First-principles data

Crystal & Space group & System & Theory & Remark & Result \\
\hline
reaction Ir(EtCp)(CO)2* → Ir(EtCp)(CO)* + CO* on Ir(111) precovered with 7.4 O per nm² & - & supercell area of 1.61 nm² & r2SCAN+rVV10//rev-vdW-DF2 & the same calculation in rev-vdW-DF2 missed its lab check on clean surfaces' barriers; the saddle has no imaginary mode on a rigid slab & reaction barrier measured from the adsorbed reactant 0.52 eV; E$_{TS}$ − E(gas-phase reactant) -2.11 eV \\
gaseous Mn(CH3C(O)O)Cp & - & - & ωB97X-D3(BJ) & - & electric dipole moment 0.60 D \\
the reaction Ti(C6H6)2(g) + 1/3 Si3H8(g) → TiSi(s) + 2 C6H6(g) + 4/3 H2(g) & - & - & ωB97M-V with measured sublimation enthalpies and rev-vdW-DF2's formation energy of the solid & this method missed its lab check & enthalpy of reaction at 298 K -2.64 eV \\
reactant complex of the gas-phase oxidative addition Rh(acac) + HF → RhH(acac)F & - & triplet; acac: acetylacetonate & ωB97X-D3(BJ) & a ground state's spin is unsure & relative entropy at 298 K and 1 bar (vs. separated reactants) -123.6 J/(mol K) \\
polar orthorhombic (Pca21) HfO2 with La on 6.25% of the cation sites and compensating vacancies on 1.56% of the O sites & - & (111) film at +1% biaxial strain, one quasi-random Hf30La2O63 cell, uniform polarization reversal through the tetragonal structure & DFT (LDA) & not checked against measurements & switching barrier E$_{b}$ 70.0 meV per formula unit; end-point energy difference of the switching path (final minus initial) at fixed dopant arrangement 39.6 meV per formula unit; switched charge density along c divided by two (P$_{s}$) 48.5 μC/cm2 \\
gallium nitride (GaN) & - & cadmium-for-gallium substitution adjacent to a tin-for-gallium substitution, charge +1, spin 1/2, about Cs symmetry, nucleus: Ga with 4 N at 1.93 to 1.95 Å, 1.95 Å from the atom with the most spin, mean of 2 alike & hybrid DFT (HSE06) & the isotropic part lacks core polarization & isotropic hyperfine parameter a(⁶⁹Ga) -88.6 MHz; dipolar hyperfine coupling T(⁶⁹Ga) (A∥ = A$_{iso}$ + 2T) 1.39 MHz \\
silicon (Si) & Fd$\bar{3}$m, #227 & W_i at the undissociated 60° dislocation core, Burgers vector 1/2⟨110⟩, line along ⟨110⟩, glide plane (111), core structure: glide set, with a 5/7 ring and its core atoms paired along the line, one defect per 15.4 Å of line & HSE06 on r2SCAN geometries & not checked against measurements & thermodynamically stable defect charge state at the core, midgap Fermi level 0.00 e; stable q (bulk site, E$_{F}$ − E$_{V}$ = E$_{g}$/2) 0.00 e; +1/0 charge-state transition energy at the dislocation core, referenced to the bulk valence band edge 0.34 eV; (+1/0) transition level above the bulk valence band maximum for the defect in bulk material 0.37 eV \\
α-cristobalite SiO2(101) with 4.9 single silanols per nm² & - & etch step (*O)3SiF + HCl(g) + NH3(g) → (*O)2SiClF + *OH + NH3(g) (HCl breaking the Si-O back bond, with NH3 as the proton's relay), 1.63 nm² cell & r2SCAN+rVV10 & - & zero-point correction ΔE$_{ZPE}$ to the energy of reaction from isolated reactants to isolated products 0.12 eV \\
reaction Ru(MeCp)2* → Ru(cyclo[C(CH2)CHCHCHCH])(MeCp)* + H* on Ru(0001) precovered with 7.5 O per nm² & - & supercell area of 1.59 nm² & rev-vdW-DF2 & the barrier may be too high, as the path starts above the reactants' lowest state & C-H bond length in the transition state (breaking bond) 1.48 angstrom; ν‡ (magnitude of the imaginary frequency, fixed slab) 882 cm-1; net charge on the adsorbate at the saddle point (Bader partitioning) 0.15 e; ZPE difference between transition state and initial state -0.12 eV \\
m-HfO$_{2}$(001) on a-SiO$_{2}$ & - & O atom (bonded to 1 Al at 1.90 Å and 2 Hf at 2.15 to 2.19 Å; bonded to the added Al; 1.8 Å into the monoclinic HfO2 from the interface) at an O vacancy with 2 Al in place of 2 Hf beside it (charge -2; 1.3 Å into the monoclinic HfO2 from the interface) in a stack & PBEsol ΔSCF on HSE06 geometries & atoms' shifts narrowly missed their lab check; one small model of the interface; includes a wider rearrangement of the stack & O 1s CLS vs. the same atom with the defect absent -0.51 eV; ΔE$_{B}$^initial(O 1s) vs. the same atom without the defect -0.43 eV; screening part of the defect-induced O 1s core-level shift (same atom, with vs. without the defect) -0.08 eV \\
free sheet of graphene & - & one impact of a neutral 5 eV Cl atom, incident along the normal, aimed at a point 0.1 Å from the highest C atom, on a line that passes 0.10 Å from C at the top and 1.36 Å from C at the top, slab at 0 K, depths below the host's highest atom, negative above it & r2SCAN molecular dynamics & one trajectory, not a mean & ΔE$_{pot}$(t = 1.3 fs) -1.10 eV; ΔE$_{pot}$(t = 12.2 fs) -1.15 eV; ΔE$_{pot}$(t = 23.1 fs) -0.47 eV; ΔE$_{pot}$(t = 36.7 fs) 2.91 eV; ΔE$_{pot}$(t = 38.6 fs) 2.93 eV; ΔE$_{pot}$(t = 78.2 fs) 1.13 eV \\
gaseous Zr(NMe2)(OH)3 & - & name: (dimethylamido)trihydroxozirconium & CCSD(T)//ωB97X-D3(BJ) & not checked against measurements & VIE 8.14 eV; AIE 7.45 eV \\
non-crystalline In-Zn oxide of metal composition In:Zn = 5:1 & - & O atom (bonded to 3 In and 1 Zn; to 2 In and 1 Zn without the defect; 3.00 Å from the defect) at an O vacancy (charge +2; the missing O was bonded to 4 In; nearest metals In at 2.4 Å, In at 2.4 Å, In at 2.5 Å, In at 2.6 Å and Zn at 3.7 Å) & DFT (r2SCAN) & such values missed their lab check; a learned potential made the glass; the sign means little, as η is near 1 & C_Q (e²qQ/h) of ¹⁷O -2.74 MHz; η (EFG) 0.99 \\
HZO (HfZrO$_{4}$) & Pc, #7 & lanthanum-for-hafnium substitution adjacent to an yttrium-for-hafnium substitution, polar orthorhombic phase, Hf and Zr in alternate (001) planes, charge -1, spin 1/2, about C1 symmetry, nucleus: O with 2 Hf at 2.05 to 2.14 Å and 1 Zr at 2.16 Å, 4.58 Å from the atom with the most spin & hybrid DFT (HSE06) & this charge is never the stable one & ¹⁷O HFC principal value A$_{ii}$ (lowest in magnitude) 0.13 MHz; ¹⁷O principal hyperfine coupling constant (middle by magnitude) 0.23 MHz; ¹⁷O principal hyperfine coupling constant (largest in magnitude) -11.7 MHz; core correction A$_{1c}$ to the ¹⁷O Fermi-contact hyperfine coupling 3.29 MHz \\
gaseous RuCl3 & - & name: ruthenium trichloride & binary-encounter-Bethe (BEB) theory on Hartree-Fock orbitals with an ωB97M-V threshold & not checked against measurements & total electron ionization cross section at 10 eV 0.00501 Å²; total electron ionization cross section at 12 eV 0.113 Å²; total electron ionization cross section at 15 eV 1.31 Å² \\
amorphous Al$_{2}$O$_{3}$ surface with OH at an areal density of 7.2 nm⁻² & - & N atom (bonded to 2 C and Zr) of intact adsorbed ZrCp(NMe2)3, at a coverage of 0.45/nm² & r2SCAN ΔSCF on r2SCAN+rVV10 geometries & not checked against measurements; one small patch, and a learned potential made the glass; the surface is metastable, as it has a lower form; at best metastable, as a reacted form is lower; a bond of the surface opens & shift in N 1s binding energy from N bonded to 2 C and Zr in gas-phase ZrCp(NMe2)3 (mean over 3 atoms) 0.67 eV; initial-state part of the N 1s shift (relative to N bonded to 2 C and Zr in gaseous ZrCp(NMe2)3, a mean over 3 such atoms) 1.35 eV; final-state (screening) part of the N 1s shift (relative to N bonded to 2 C and Zr in gaseous ZrCp(NMe2)3, a mean over 3 such atoms) -0.68 eV \\
atomic N adsorbed on AlN(10-10), with one NH2 on each top Al and one H on each top N & - & coverage 1.08 per nm² & r2SCAN+rVV10 & at best metastable, as a reacted form is lower in r2SCAN+rVV10 & d$_{min}$(N_ads···H_surf), nonbonded 2.42 angstrom \\
A-type lanthanum oxide & - & nitrogen-for-oxygen substitution adjacent to a zirconium-for-lanthanum substitution, charge 0, on the O site with 4 La at 2.37 to 2.45 Å, atom: Zr with 1 N at 1.97 Å and 3 O at 2.05 Å, part of the defect & DFT (r2SCAN) & - & ground-state Bader charge of Zr 2.35 e \\
As incorporated in place of trivalent C (bonded to three Si) near the interface between SiO$_{2}$ and basal-plane 4H-SiC & - & 0.9 Å from the SiO$_{2}$/4H-SiC(000$\bar{1}$) C-face interface (interface 2), on the 4H-SiC side & DFT (r2SCAN) & one site in one model; shallow levels aren't counted & stable charge state q for all Fermi levels in the 4H-SiC gap 0.00 e \\
aluminum antimonide (AlSb) & - & sulfur-for-antimony substitution, defects of charge +1, ignoring scattering from mobile carriers & PBEsol (partly with r2SCAN force constants) + T-matrix and Boltzmann transport & the same calculation in r2SCAN missed its lab check on dopants that give free carriers; the defect's scattering is probably a little low & defect concentration n$_{d}$ that lowers κ$_{L}$ by 10% at 300 K 1.2e+19 cm^-3; defect concentration n$_{d}$ that lowers κ$_{L}$ by 50% at 300 K 2.2e+20 cm^-3 \\
beta-silicon nitride & P6$_{3}$/m, #176 & aluminum-for-silicon substitution adjacent to a boron-for-silicon substitution, charge -1, spin 1/2, about Cs symmetry, nucleus: Si with 4 N at 1.71 to 1.78 Å, 1.78 Å from the atom with the most spin & PBEsol on HSE06 geometries & - & Voronoi spin population of the atom 0.008 electrons \\
InAl$_{3}$P$_{4}$ & P$\bar{4}$3m, #215 & iron-for-indium substitution, ordered phase of the alloy & DD-RSH-CAM & less sure for a partly filled d or f shell; this method missed its lab check & acceptor ionization energy (0/-) 1.16 eV; charge-state transition level (0/-) under the CBM 1.39 eV \\
a bilayer of GaSe-type Ga2SeTe (Te-Ga-Ga-Se from the bottom) on GaSe-type Ga2SeTe (Se-Ga-Ga-Te from the bottom) in AbbA CbbC stacking & - & sites lettered from the bottom, anions in capitals & r2SCAN+rVV10 & not checked against measurements & VBM relative to the vacuum level above (at 0.19 of the way from Γ to K) -5.642 eV; VBM weight on layer 1 from the bottom 50 %; VBM weight on layer 2 from the bottom 50 %; E$_{CBM}$(Γ) − E$_{vac}$ (top side) -4.119 eV; CBM weight on layer 1 from the bottom 50 %; CBM weight on layer 2 from the bottom 50 % \\
vitreous In$_{2}$O$_{3}$ & - & reaction In-O + HBr → In-Br + H-O of one molecule with one In-O bond, one In–O bond (2.24 Å, chosen for a low saddle-point energy), In under attack 5-fold coordinated by O, leaving O 4-fold by In at 97°, 101° and 135° to the bond & PBE0-D3(BJ) on r2SCAN+rVV10 geometries & the same calculation in r2SCAN+rVV10 missed its lab check on reaction energies; a learned potential made the glass; other bonds change too; the search is unsure in glasses with a metal; the molecule falls apart with no barrier & product-state energy with the free molecule plus empty glass as the zero of energy (negative = more stable) 0.30 eV \\